Simulation summary

crystal & case & functional & remark & result \\
\hline
F-43m phase of InAs with Si-for-As substitution at 6.25% of the As positions (doping level 1.1×10²¹ cm⁻³) & regular array of uncharged dopant atoms, r2SCAN+rVV10-optimized cell of the undoped host, spin-orbit effects omitted & LAK on r2SCAN geometries & not checked against measurements & band velocity at E$_{F}$ normalised to the undoped value after correction for band folding by the dopant array 1.03; spectral weight retained by the unfolded band at E$_{F}$ 79 %; Si character of the band at the Fermi surface 8.9 %; pre-doping band weight on the replaced atom at E$_{F}$ 4.5 % \\
beta-Ga$_{2}$O$_{3}$ (C2/m) containing 1.6×10²¹ thallium atoms per cubic centimeter in place of 4.17% of its gallium atoms & neutral dopant in a periodic supercell, site coordinated by 6 O, undoped r2SCAN lattice parameters, C$_{s}$ site symmetry, without SOC & r2SCAN & not checked against measurements & conduction band velocity normalized to the undoped band's at the level one electron per dopant would reach (corrected for the dopant array's band folding) 0.91; retained spectral weight (unfolded conduction band, at the level for 1 electron/dopant) 73 %; projection of the conduction band onto Tl atoms at the Fermi energy for one electron per dopant atom 21 %; contribution of the replaced host atom to the conduction band before doping, at the Fermi level for one electron per dopant 2.0 % \\
F-43m phase of GaAs with Si-for-As substitution at 6.25% of the As positions (doping level 1.4×10²¹ cm⁻³) & neutral dopants in a periodic supercell, undoped r2SCAN lattice parameters, without SOC & r2SCAN & not checked against measurements & band velocity at E$_{F}$ normalised to the undoped value after correction for band folding by the dopant array 1.02; spectral weight retained by the unfolded band at E$_{F}$ 83 %; Si character of the band at the Fermi surface 7.7 %; pre-doping band weight on the replaced atom at E$_{F}$ 4.5 % \\
4H-SiC (P63mc) with Sb on 2.78% of the Si sites (1.3×10²¹ cm⁻³) & periodic array of neutral dopants, site beside 4 C (quasi-cubic), at the undoped r2SCAN lattice, site symmetry 3m, no spin-orbit coupling & LAK on r2SCAN geometries & not checked against measurements; another form is close in energy, and other methods may prefer it & band velocity at E$_{F}$ normalised to the undoped value after correction for band folding by the dopant array 1; spectral weight retained by the unfolded band at E$_{F}$ 97 %; Sb character of the band at the Fermi surface 8.1 %; pre-doping band weight on the replaced atom at E$_{F}$ 1.9 % \\
diamond-structure Si (Fd-3m) in which As replaces 0.781% of the atoms (N_As = 3.9×10²⁰ cm⁻³) & neutral dopants in a periodic supercell, undoped r2SCAN lattice parameters, without SOC & TASK on r2SCAN geometries & not checked against measurements & band velocity at E$_{F}$ normalised to the undoped value after correction for band folding by the dopant array 0.98; spectral weight retained by the unfolded band at E$_{F}$ 87 %; As character of the band at the Fermi surface 3.9 %; pre-doping band weight on the replaced atom at E$_{F}$ 0.8 % \\
4H-SiC (space group P6₃mc) with 0.781% of the C atoms replaced by Sn (3.8×10²⁰ cm⁻³) & neutral impurity under periodic boundary conditions, hexagonal-layer site surrounded by 4 Si, site-symmetry group 3m, cell held at the undoped r2SCAN lattice, without spin-orbit coupling & LAK on r2SCAN geometries & not checked against measurements; another form is close in energy, and other methods may prefer it & conduction band velocity normalized to the undoped band's at the level one electron per dopant would reach (corrected for the dopant array's band folding) 0.97; retained spectral weight (unfolded conduction band, at the level for 1 electron/dopant) 71 %; projection of the conduction band onto Sn atoms at the Fermi energy for one electron per dopant atom 3.0 %; contribution of the replaced host atom to the conduction band before doping, at the Fermi level for one electron per dopant 0.1 % \\
S-substituted SnO$_{2}$ (P42/mnm, O-site dopant fraction x = 3.12%, N_S = 1.7×10²¹ cm⁻³) & periodic array of neutral dopants, at the undoped r2SCAN lattice, site symmetry m, no spin-orbit coupling & TASK on r2SCAN geometries & not checked against measurements; another form is close in energy, and other methods may prefer it & conduction band velocity normalized to the undoped band's at the level one electron per dopant would reach (corrected for the dopant array's band folding) 0.97; retained spectral weight (unfolded conduction band, at the level for 1 electron/dopant) 95 %; projection of the conduction band onto S atoms at the Fermi energy for one electron per dopant atom 2.2 %; contribution of the replaced host atom to the conduction band before doping, at the Fermi level for one electron per dopant 1.5 % \\
Sb-doped 3C-SiC (F-43m) with 6.25% of the Si sites substituted (3.0×10²¹ cm⁻³) & neutral dopants in a periodic supercell, undoped r2SCAN lattice parameters, without SOC & LAK on r2SCAN geometries & not checked against measurements & band velocity at E$_{F}$ normalised to the undoped value after correction for band folding by the dopant array 1; spectral weight retained by the unfolded band at E$_{F}$ 99 %; Sb character of the band at the Fermi surface 14 %; pre-doping band weight on the replaced atom at E$_{F}$ 4.8 % \\
diamond-structure Ge (Fd-3m) in which N replaces 1.85% of the atoms (N_N = 8.1×10²⁰ cm⁻³) & neutral dopants arranged periodically, fixed undoped r2SCAN cell, without spin-orbit interaction, E$_{c}$ evaluated at L & r2SCAN & not checked against measurements; its carriers are neither clearly free nor bound & conduction band velocity normalized to the undoped band's at the level one electron per dopant would reach (corrected for the dopant array's band folding) 0.85; retained spectral weight (unfolded conduction band, at the level for 1 electron/dopant) 68 %; projection of the conduction band onto N atoms at the Fermi energy for one electron per dopant atom 5.5 %; contribution of the replaced host atom to the conduction band before doping, at the Fermi level for one electron per dopant 1.9 % \\
F-43m GaAs containing 8.1×10²⁰ cm⁻³ of Zn_Ga defects (3.7% of Ga sites) & neutral dopants in a periodic supercell, undoped r2SCAN lattice parameters, without SOC & LAK on r2SCAN geometries & not checked against measurements & band velocity at E$_{F}$ normalised to the undoped value after correction for band folding by the dopant array 0.99; spectral weight retained by the unfolded band at E$_{F}$ 94 %; Zn character of the band at the Fermi surface 3.2 %; pre-doping band weight on the replaced atom at E$_{F}$ 1.1 % \\
1.0×10²¹ cm⁻³ B-doped SiC (polytype 4H, P63mc, C-site dopant fraction 2.08%) & r2SCAN cell dimensions of the dopant-free crystal, periodic neutral dopants, k site 4-fold coordinated by Si, local point group 3m, spin-orbit effects excluded & LAK on r2SCAN geometries & not checked against measurements; another form is close in energy, and other methods may prefer it; the mass is rough, as the band is strongly mixed & band velocity at E$_{F}$ normalised to the undoped value after correction for band folding by the dopant array 0.75 \\
cubic In$_{2}$O$_{3}$ (space group Ia-3) in which Si replaces 3.12% of the In atoms (9.5×10²⁰ cm⁻³) & dopants: neutral and periodic, site neighbors: 6 O, lattice: undoped r2SCAN, site symmetry: -3, SOC: off & TASK on r2SCAN geometries & not checked against measurements; another form is close in energy, and other methods may prefer it & band velocity at E$_{F}$ normalised to the undoped value after correction for band folding by the dopant array 0.98; spectral weight retained by the unfolded band at E$_{F}$ 97 %; Si character of the band at the Fermi surface 0.8 %; pre-doping band weight on the replaced atom at E$_{F}$ 1.7 % \\
F-43m phase of GaAs with S-for-As substitution at 6.25% of the As positions (doping level 1.4×10²¹ cm⁻³) & neutral dopants in a periodic supercell, undoped r2SCAN lattice parameters, without SOC & HSE06 on r2SCAN geometries & not checked against measurements & band velocity at E$_{F}$ normalised to the undoped value after correction for band folding by the dopant array 0.96; spectral weight retained by the unfolded band at E$_{F}$ 83 %; S character of the band at the Fermi surface 6.4 %; pre-doping band weight on the replaced atom at E$_{F}$ 2.4 % \\
F-43m SiGe containing 8.7×10²⁰ cm⁻³ of Ga_Ge defects (3.7% of Ge sites) & ordered alloy supercell, periodic charge-neutral doping, pristine r2SCAN lattice constants, SOC not included & LAK on r2SCAN geometries & not checked against measurements & band velocity at E$_{F}$ normalised to the undoped value after correction for band folding by the dopant array 1; spectral weight retained by the unfolded band at E$_{F}$ 93 %; Ga character of the band at the Fermi surface 5.5 %; pre-doping band weight on the replaced atom at E$_{F}$ 2.2 % \\
SiGe (F-43m) with N on 3.12% of the Si sites (7.3×10²⁰ cm⁻³) & ordered alloy, periodic array of neutral dopants, at the undoped r2SCAN lattice, no spin-orbit coupling & HSE06 on r2SCAN geometries & not checked against measurements & conduction band velocity normalized to the undoped band's at the level one electron per dopant would reach (corrected for the dopant array's band folding) 0.91; retained spectral weight (unfolded conduction band, at the level for 1 electron/dopant) 76 %; projection of the conduction band onto N atoms at the Fermi energy for one electron per dopant atom 3.1 %; contribution of the replaced host atom to the conduction band before doping, at the Fermi level for one electron per dopant 1.5 % \\
Al-doped 3C-SiC (F-43m) with 6.25% of the Si sites substituted (3.0×10²¹ cm⁻³) & neutral dopants in a periodic supercell, undoped r2SCAN lattice parameters, without SOC & LAK on r2SCAN geometries & not checked against measurements & band velocity at E$_{F}$ normalised to the undoped value after correction for band folding by the dopant array 0.93; spectral weight retained by the unfolded band at E$_{F}$ 79 %; Al character of the band at the Fermi surface 4.4 %; pre-doping band weight on the replaced atom at E$_{F}$ 1.8 % \\